Task: estimate the SevenNet-l3i5 (machine-learned potential) result for Mn₂PtNi₅ (P4/mmm).
Answer: volume 12 A^3/atom